{"formula": "Bi1 Mg2 Rb2 Sb1", "sg": "P4mm, tetragonal", "xc": "rev-vdW-DF2", "average volume per atom [Å3/atom]": 34.5}
{"formula": "LiAuF6", "sg": "P-31c", "xc": "r²SCAN", "density [g cm⁻³]": 5.48, "formation energy with respect to competing phases [meV per atom]": 7, "atomization energy per atom [eV per atom]": 2.91}
{"formula": "potassium pyrosulfate", "sg": "C2/c, monoclinic", "xc": "r2SCAN+rVV10", "calculated smallest direct band-gap energy Eg,dir [eV]": 6.36}
{"formula": "Cu2 Hg1 Te5 Y2", "sg": "R3m, rhombohedral", "xc": "HSE", "calculated smallest direct band-gap energy Eg,dir [eV]": 1.52}